Computed values

- ZrTa2C3 (space group P-3m1), Sc substituting for Zr, 1 in 4: MACE-MPA-0 (machine-learned potential) substitution energy 0.07 eV
- Ge3Si (space group R3m), Al substituting for Ge (next to 4 Ge), 1 in 48: DFT-LDA (remark: doubtful: it includes the strain energy of another functional's geometry) substitution energy 0.24 eV
- Hf$_3$TaNb$_2$N$_6$ (space group P3m1), zirconium incorporated on the hafnium sublattice (ZrHf) (site 1 of 3), 1 out of 12: r2SCAN meta-GGA substitution energy 0.01 eV
- SiGe (space group P2/m), carbon incorporated on the germanium sublattice (CGe) (next to 1 Ge and 3 Si), 1 out of 12: r2SCAN meta-GGA (remark: doubtful: it includes the strain energy of another functional's geometry) substitution energy 1.90 eV
- C14 HfAl$_2$ (space group P6$_3$/mmc), scandium incorporated on the hafnium sublattice (ScHf), 1 out of 12: r2SCAN meta-GGA substitution energy 0.06 eV
- MoTe$_2$ (space group P2$_1$/m), selenium incorporated on the tellurium sublattice (SeTe) (site 3 of 4), 1 out of 16: DFT-LDA (remark: doubtful: it includes the strain energy of another functional's geometry) substitution energy -0.60 eV
- Sn$_2$S$_3$Se (space group Ima2), antimony incorporated on the selenium sublattice (SbSe), 1 out of 4: GGA-PBEsol (remark: doubtful) substitution energy 1.49 eV
- Ti$_2$PtNiSi$_2$ (space group Pmn2$_1$), palladium incorporated on the platinum sublattice (PdPt), 1 out of 4: r2SCAN+SOC (remark: doubtful: it includes the strain energy of another functional's geometry) substitution energy 0.67 eV
- ThNi$_2$ (space group Fd$\bar{3}$m), platinum incorporated on the nickel sublattice (PtNi), 1 out of 16: GGA-PBEsol substitution energy -1.12 eV
- GeSiO$_4$ (space group I$\bar{4}$), antimony incorporated on the germanium sublattice (SbGe), 1 out of 5: GGA-PBEsol (remark: doubtful) substitution energy 2.47 eV
- LiF$_2$H (space group R$\bar{3}$m), oxygen incorporated on the fluorine sublattice (OF), 1 out of 16: SevenNet-0 (machine-learned potential) substitution energy 2.72 eV
- IrCu$_6$Al (space group P4/mmm), nickel incorporated on the iridium sublattice (NiIr), 1 out of 4: DFT-LDA (remark: doubtful: it includes the strain energy of another functional's geometry) substitution energy -0.14 eV
- C$_5$Si (space group P3m1), aluminum incorporated on the carbon sublattice (AlC) (site 5 of 5), +0.75% (0001) biaxial strain ({111} of the parent cubic lattice), 1 out of 45 replaced: GGA-PBEsol substitution energy 2.87 eV
- cubic BaZrO$_3$, lithium incorporated on the barium sublattice (LiBa), 1 out of 7: MACE-MPA-0 (machine-learned potential) substitution energy 3.70 eV
- K$_2$Ag$_8$Te$_3$Se$_3$ (space group Pmm2), lanthanum incorporated on the potassium sublattice (LaK) (19-fold site), 1 out of 4: GGA-PBEsol substitution energy -1.94 eV
- NaSnP (space group Cmc2$_1$), sulfur incorporated on the phosphorus sublattice (SP), ε$_{biaxial}$ = +1%, strain plane (10$\bar{1}$0) in the ordered-cell basis, doping level 1/8: SCAN (remark: doubtful: it includes the strain energy of another functional's geometry) substitution energy -0.45 eV